RPBE//rev-vdW-DF2 run on dissociation of adsorbed HCN into adsorbed CH and N on Ru(10-11) (remark: not checked against measurements) finished: reaction energy (each species adsorbed separately) = -1.10 eV
scalar-relativistic ωB97M-V run on potassium–gold neutral-atom pair in isolation, lowest electronic state found, head-on collision, by centre-of-mass energy (remark: not checked against measurements) finished: distance of closest approach (at 1000 eV) = 0.627 Å, distance of closest approach (at 3000 eV) = 0.4416 Å
rev-vdW-DF2 run on formation of cyclo[CCCH2CH2CCHCH2CH2]* and H* from cyclo[CCH2CH2CCHCH2CH2CH]* on the Ir(211) facet (remark: this method missed its lab check) finished: activation barrier from the adsorbed reactant = 0.03 eV
r2SCAN on r2SCAN+rVV10 geometries run on bare Cu(111), Hf atom (bonded to 4 Cl, and to 4 Cu of the surface) of intact adsorbed HfCl4, coverage 1.14 per nm² finished: Bader charge of Hf (ground state) = 2.13 e, Bader charge of Hf (with the core hole, counting its charge) = 1.80 e, adsorbate's gain of Bader electrons with the core hole (which overstates the charge transfer) = 1.11
HSE06 run on low quartz (silica), P-F pair (P_Si–F_O), charge -1, spin 1/2, about C1 symmetry, nucleus: P with 3 O at 1.62 to 1.74 Å and 1 Si at 2.47 Å, part of the defect and with the most spin (remark: this charge is never the stable one) finished: net spin on the atom (in its Voronoi cell) = 0.402 electrons, net s spin on the atom (in its PAW sphere) = 0.038 electrons, net p spin on the atom (in its PAW sphere) = 0.145 electrons, net d spin on the atom (in its PAW sphere) = 0.048 electrons
RPBE at r2SCAN's lattice run on 4H-SiC (P63mc), Ga on Si's site next to interstitial H, 4H polytype, charge 0, C1 symmetry, local vibrational mode: the 3rd highest of 3, a bend or wag of H across its bond to C, in a phonon gap (remark: its lab check passed, but had no case like this) finished: harmonic wavenumber = 652 cm-1
LDA run on AlN (wurtzite), B content 8.33% of all cation sites, B in alternate (0001) layers only, stress-free, Al44B4N48 cell, uniform polarization reversal through the layered hexagonal structure (remark: not checked against measurements) finished: switching barrier = 238.6 meV per formula unit, energy of the reversed state relative to the start, with the dopants left in place = 0.0 meV per formula unit
r2SCAN+rVV10 run on slab model of the orthorhombic Pca21 HfO2 (101) surface (free-standing, 8 cation layers), polar axis c, with 1 × (NH2⁻ added on the positive face and H⁺ added on the negative face) per 36 Å² cell (remark: not checked against measurements) finished: mean bond length in cation layer 1 (counted from the polarization's positive face) = 2.077 Å, mean bond length in cation layer 2 (counted from the polarization's positive face) = 2.153 Å, mean bond length in cation layer 3 (counted from the polarization's positive face) = 2.137 Å, mean bond length in cation layer 4 (counted from the polarization's positive face) = 2.132 Å, mean bond length in cation layer 5 (counted from the polarization's positive face) = 2.132 Å, mean bond length in cation layer 6 (counted from the polarization's positive face) = 2.130 Å